Computed values

Q: What does GGA-PBEsol give for the (10-10) surface of TaN (tantalum mononitride) in #194 (7.5 Å thick)?
A: The surface energy is 2.49 J/m².

Task: estimate the r²SCAN result for Sc6AlInN8 in Cm (remark: doubtful: it includes the strain energy of another functional's geometry).
Answer: energy of formation -1.77 eV per atom

Q: What does GGA-PBE give for Pb3S4SeSn2 in #8?
A: The lattice constant a is 7.318 Å, the lattice constant b is 4.225 Å and the lattice constant c is 17.49 Å.

Task: estimate the r²SCAN result for the AsCdCs4P (11-20) surface in #160 (6.2 Å thick).
Answer: theoretical smallest direct gap 0.714 eV